{"formula": "NbSi2", "sg": "P6222", "case": "dissolved V, rich limits set by the pure elements or spontaneous vacancies, ignoring other compounds", "xc": "optB86b-vdW on r2SCAN geometries", "remark": "not checked against measurements", "Q_int (equilibrium, Nb-rich, from the most stable site) [eV]": 3.86, "Q_int (equilibrium, Si-rich, from the most stable site) [eV]": 5.45}
{"formula": "NiSi2", "sg": "Fm-3m", "case": "Nb solute, chemical potentials bounded by the elemental phases or spontaneous vacancy formation, competing compounds not considered", "xc": "r²SCAN", "remark": "not checked against measurements; this route is in doubt", "Q_int (equilibrium, Ni-rich, from the most stable site) [eV]": 5.43, "Q_int (equilibrium, Si-rich, from the most stable site) [eV]": 5.43}
{"formula": "Pd2Si", "sg": "P-62m", "case": "dissolved Ni, rich limits set by the pure elements or spontaneous vacancies, ignoring other compounds", "xc": "optB86b-vdW on r2SCAN geometries", "remark": "not checked against measurements; this route is in doubt", "Q_int (equilibrium, Pd-rich, from the most stable site) [eV]": 2.07, "Q_int (equilibrium, Si-rich, from the most stable site) [eV]": 2.95}
{"formula": "Ta", "sg": "P4_2/mnm", "case": "Be solute", "xc": "optB86b-vdW on r2SCAN geometries", "remark": "the same calculation in r2SCAN missed its lab check", "equilibrium activation energy for diffusion by the interstitial mechanism, relative to its most stable site [eV]": 1.92}
{"formula": "ZrSi2", "sg": "Cmcm", "case": "dissolved Rh, rich limits set by the pure elements or spontaneous vacancies, ignoring other compounds", "xc": "optB86b-vdW on r2SCAN geometries", "remark": "not checked against measurements", "Q_int (equilibrium, Zr-rich, from the most stable site) [eV]": 3.32, "Q_int (equilibrium, Si-rich, from the most stable site) [eV]": 3.02}
{"formula": "Ni2Si", "sg": "Pnma", "case": "Ge solute, chemical potentials bounded by the elemental phases or spontaneous vacancy formation, competing compounds not considered", "xc": "r²SCAN", "remark": "not checked against measurements", "Q_int (equilibrium, Ni-rich, from the most stable site) [eV]": 6.15, "Q_int (equilibrium, Si-rich, from the most stable site) [eV]": 4.56}
{"formula": "IrSi", "sg": "Pnma", "case": "dissolved Ta, rich limits set by the pure elements or spontaneous vacancies, ignoring other compounds", "xc": "PBEsol on r2SCAN geometries", "remark": "not checked against measurements", "Q_int (equilibrium, Ir-rich, from the most stable site) [eV]": 3.90, "Q_int (equilibrium, Si-rich, from the most stable site) [eV]": 4.58}
{"formula": "CHf", "sg": "Fm-3m", "case": "Fe solute, chemical potentials bounded by the elemental phases or spontaneous vacancy formation, competing compounds not considered", "xc": "RPBE on r2SCAN geometries", "remark": "not checked against measurements", "Q_int (equilibrium, Hf-rich, from the most stable site) [eV]": 3.13, "Q_int (equilibrium, C-rich, from the most stable site) [eV]": 4.25}
{"formula": "NW", "sg": "Pm-3m", "case": "Ca solute, chemical potentials bounded by the elemental phases or spontaneous vacancy formation, competing compounds not considered", "xc": "RPBE on r2SCAN geometries", "remark": "not checked against measurements", "Q_int (equilibrium, W-rich, from the most stable site) [eV]": 6.36, "Q_int (equilibrium, N-rich, from the most stable site) [eV]": 6.36}
{"formula": "Si2Ti", "sg": "Cmcm", "case": "Ir solute, chemical potentials bounded by the elemental phases or spontaneous vacancy formation, competing compounds not considered", "xc": "PBEsol on r2SCAN geometries", "remark": "not checked against measurements", "Q_int (equilibrium, Ti-rich, from the most stable site) [eV]": 5.50, "Q_int (equilibrium, Si-rich, from the most stable site) [eV]": 4.50}
{"formula": "MoSi2", "sg": "I4/mmm", "case": "Cd solute, chemical potentials bounded by the elemental phases or spontaneous vacancy formation, competing compounds not considered", "xc": "PBEsol on r2SCAN geometries", "remark": "not checked against measurements; may not be converged with the cell's size; a lower, disordered structure isn't counted; this route is in doubt", "Q_int (equilibrium, Mo-rich, from the most stable site) [eV]": 6.46, "Q_int (equilibrium, Si-rich, from the most stable site) [eV]": 5.56}
{"formula": "NTa2", "sg": "P-31m", "case": "Pt solute, chemical potentials bounded by the elemental phases or spontaneous vacancy formation, competing compounds not considered", "xc": "optB86b-vdW on r2SCAN geometries", "remark": "not checked against measurements", "Q_int (equilibrium, Ta-rich, from the most stable site) [eV]": 4.80, "Q_int (equilibrium, N-rich, from the most stable site) [eV]": 6.35}